crystal  symmetry  case  method  remark  excess energy over the bulk crystal (0 K, surplus atoms referred to diamond Si) [eV/atom]  excess energy per nominal surface area (0 K, surplus atoms referred to diamond Si) [J/m²]
cubic Mo$_{3}$Si  Pm$\bar{3}$n  freestanding 0.78 nm (110) film, 9 atomic planes, top and bottom surfaces terminated by silicon  PBEsol on rescaled r2SCAN geometries  not checked against measurements  0.420  1.81